TiFe6Ge6 (P6/mmm), (0001) surface, ending in Ge over 3 Fe by DFT-r2SCAN -> work function 5.12 eV
N$_{3}$ScY$_{2}$ (101) surface (Immm, No. 71), YN-terminated, with ScN beneath by DFT-r2SCAN -> perpendicular relaxation of the outermost yttrium atoms away from the slab's central plane -0.01 angstrom, perpendicular relaxation of the outermost nitrogen atoms away from the slab's central plane -0.17 angstrom
Ag2MgGeS4 (I-4, #82), terbium at the silver position, 2c (0, 0.5, 0.25) by r2SCAN with HSE06 band edges -> unpaired electron count excluding 4f shells at charge +2 0.00, unpaired electron count excluding 4f shells at charge +1 1, unpaired electron count excluding 4f shells at charge 0 0.00
EuCo2As2 (I4/mmm), (101) surface, ending in half a plane of Eu over Co by DFT-r2SCAN -> site-projected magnetic moment of the outermost Eu atoms 6.87 μ_B
VTe4 (P4/mcc), (100) surface, ending in Te over Te and V, from the bulk band edges by DFT-HSE06 -> ionization potential 4.72 eV
Bi$_{4}$Ca$_{2}$HfSc (001) surface (P2/m, No. 10), terminated by a half layer of Ca, with 2 Bi beneath by r2SCAN+rVV10 -> work function 2.45 eV
BeCdS$_{2}$ (I$\bar{4}$2d, No. 122), H$_{\mathrm{i}}$ by DFT-HSE06 -> trap level E$_{t}$ − E$_{v}$ (1+/1-) 2.28 eV, trap depth E$_{c}$ − E$_{t}$ (1+/1-) 1.24 eV
O$_{8}$P$_{2}$SnSrZn (P$\bar{1}$, No. 2), Al$_{\mathrm{Zn}}$, at the defect's most favorable μ limit by r2SCAN with HSE06 band edges -> formation energy with the Fermi level at midgap 0.69 eV
BH$_{4}$K (P4$_{2}$/nmc, No. 137), Ca$_{\mathrm{K}}$, host decomposition products as atomic reservoirs by r2SCAN with HSE06 band edges (remark: further charges may be stable) -> formation energy with the Fermi level at midgap 0.29 eV
AlGa$_{2}$N$_{3}$ (Imm2, No. 44), V$_{\mathrm{N}}$, 4d site at (0, 0.16, 0.76) by DFT-HSE06 -> trap level E$_{t}$ − E$_{v}$ (3+/2+) 0.42 eV, trap depth E$_{c}$ − E$_{t}$ (3+/2+) 3.34 eV, trap level E$_{t}$ − E$_{v}$ (2+/1+) 0.48 eV, trap depth E$_{c}$ − E$_{t}$ (2+/1+) 3.28 eV, trap level E$_{t}$ − E$_{v}$ (1+/0) 3.28 eV, trap depth E$_{c}$ − E$_{t}$ (1+/0) 0.49 eV
monoclinic HfO$_{2}$ (P2$_{1}$/c, No. 14), Sc$_{\mathrm{Hf}}$–Ta$_{\mathrm{Hf}}$ by PBE0 -> binding energy (Sc$_{\mathrm{Hf}}^{0}$ + Ta$_{\mathrm{Hf}}^{1+}$ -> (Sc$_{\mathrm{Hf}}$–Ta$_{\mathrm{Hf}}$)$^{1+}$, > 0 is attractive) 0.09 eV, binding energy (Sc$_{\mathrm{Hf}}^{1-}$ + Ta$_{\mathrm{Hf}}^{1+}$ -> (Sc$_{\mathrm{Hf}}$–Ta$_{\mathrm{Hf}}$)$^{0}$, > 0 is attractive) 0.29 eV, binding energy (Sc$_{\mathrm{Hf}}^{1-}$ + Ta$_{\mathrm{Hf}}^{0}$ -> (Sc$_{\mathrm{Hf}}$–Ta$_{\mathrm{Hf}}$)$^{1-}$, > 0 is attractive) 0.05 eV, binding energy (Sc$_{\mathrm{Hf}}^{1-}$ + Ta$_{\mathrm{Hf}}^{1-}$ -> (Sc$_{\mathrm{Hf}}$–Ta$_{\mathrm{Hf}}$)$^{2-}$, > 0 is attractive) -0.17 eV
monoclinic IrO$_{3}$Sr, neutral V$_{\mathrm{Ir}}$, 8f site at (0.02, 0.34, 0.15), Ir-rich conditions by DFT-r2SCAN -> E$_{form}$ 0.58 eV
DyRu2SiC (Cmcm), (100) surface, ending in DyRu2SiC over DyRu2SiC by DFT-r2SCAN -> mean in-plane tensile surface stress 1.3 N/m
Ca$_{3}$IrO$_{6}$ (10$\bar{1}$) surface (P2$_{1}$/c, No. 14), O-terminated, with O beneath, from the bulk band edges by DFT-r2SCAN -> conduction band minimum below the vacuum level 5.11 eV
chalcopyrite InGaP2 (I-42d), In on Ga's site, in the growth that favours it most by r2SCAN with HSE06 band edges -> formation energy with the Fermi level at midgap 0.09 eV
rocksalt LaS (111) surface, La-terminated, with S beneath by r2SCAN+rVV10 -> work function 3.47 eV; vs experiment: LaS (phase not stated): work function 4.15 eV (1700 K, thermionic emission)
PtSnTe (110) surface (P2$_{1}$3, No. 198), terminated by a half layer of Te, with Pt$_{2}$SnTe beneath by DFT-r2SCAN -> perpendicular relaxation of the outermost tellurium atoms away from the slab's central plane 0.06 angstrom
GaN, Cd$_{\mathrm{Ga}}$–P$_{\mathrm{N}}$ by DFT-HSE06 (remark: Cd_Ga–P_N(+5) can rearrange into a lower defect; Cd_Ga–P_N(+5) may not be converged; Cd_Ga–P_N can rearrange into a lower defect) -> binding energy (Cd$_{\mathrm{Ga}}^{1+}$ + P$_{\mathrm{N}}^{1+}$ + 3 h⁺ -> (Cd$_{\mathrm{Ga}}$–P$_{\mathrm{N}}$)$^{5+}$, > 0 is attractive) 3.05 eV
BaZn2Si2O7 (Cmcm), (110) surface, ending in 2 O over Si by DFT-r2SCAN -> occupied surface-state energy referenced to the valence band top 0.51 eV, mean in-plane tensile surface stress -0.2 N/m
ZrNiGa (P-62m), (10-10) surface, ending in half a plane of ZrNiGa over Ga by DFT-r2SCAN -> work function 4.14 eV
Ba2HfSnO6 (Fm-3m), (311) surface, ending in half a plane of Sn over BaO3 by DFT-r2SCAN -> occupied surface-state energy referenced to the valence band top 0.56 eV, E$_{CBM}$ − E$_{SS}$ (lowest unoccupied surface state) 0.43 eV, mean in-plane tensile surface stress 0.2 N/m
NbS$_{8}$VW$_{2}$ (010) surface (Pmm2, No. 25), terminated by 2 S, with VW beneath and, on the other side, terminated by 2 S, with NbW beneath by r2SCAN+rVV10 -> mean specific surface energy 0.20 J/m2, cleavage energy per unit area 25.2 meV/Å², average isotropic surface stress (positive = tensile) 0.0 N/m
GeMg$_{2}$O$_{4}$ (Fd$\bar{3}$m, No. 227), Li$_{\mathrm{Mg}}$ by DD-RSH-CAM (remark: further charges may be stable) -> trap level E$_{t}$ − E$_{v}$ (0/1-) 2.49 eV, trap depth E$_{c}$ − E$_{t}$ (0/1-) 4.72 eV
IrO$_{6}$Y$_{3}$ (R$\bar{3}$, No. 148), O$_{\mathrm{i}}$ by DFT-HSE06 (remark: further charges may be stable) -> trap level E$_{t}$ − E$_{v}$ (0/1-) 0.94 eV, trap depth E$_{c}$ − E$_{t}$ (0/1-) 2.91 eV, trap level E$_{t}$ − E$_{v}$ (1-/2-) 1.01 eV, trap depth E$_{c}$ − E$_{t}$ (1-/2-) 2.85 eV
S$_{3}$SnZr (Pnma, No. 62), S$_{\mathrm{i}}$, at the defect's most favorable μ limit by r2SCAN+rVV10 with HSE06 band edges (remark: further charges may be stable) -> ΔE$_{f}$(q = 0) with the Fermi energy at the VBM 1.69 eV, ΔE$_{f}$(q = -1) with the Fermi energy at the VBM 3.06 eV, ΔE$_{f}$(q = -2) with the Fermi energy at the VBM 3.98 eV
Ba$_{2}$CaO$_{6}$W (001) surface (I4/m, No. 87), terminated by a half layer of Ba, with O beneath, from the bulk band edges by DFT-HSE06 -> conduction band minimum below the vacuum level 0.54 eV
Ti3Se4 (C2/m), (20-1) surface, ending in Se over Se and Ti by DFT-r2SCAN -> site-projected magnetic moment of the outermost Ti atoms 0.58 μ_B
AsIn$_{3}$SSe$_{2}$ (010) surface (Pmn2$_{1}$, No. 31), InAs-terminated, with InS beneath by r2SCAN+rVV10 -> mean in-plane tensile surface stress 0.1 N/m
Sr6YSc(BO3)6 (R-3) by DFT-r2SCAN -> E$_{f}$ -3.19 eV/atom
KS$_{2}$Tb (R$\bar{3}$m, No. 166), N$_{\mathrm{S}}$ by r2SCAN+rVV10 with HSE06 band edges (remark: 4f levels left out) -> trap level E$_{t}$ − E$_{v}$ (0/1-) 0.86 eV, trap depth E$_{c}$ − E$_{t}$ (0/1-) 2.33 eV
Cu$_{2}$S$_{2}$Se$_{2}$SiZn (010) surface (Fmm2, No. 42), terminated by a half layer of Cu, with Se beneath, from the bulk band edges by DFT-HSE06 -> conduction band minimum below the vacuum level 4.02 eV
Ga$_{3}$Rh (111) surface (P4$_{2}$/mnm, No. 136), Ga-terminated, with 2 Ga beneath by DFT-r2SCAN -> work function 4.29 eV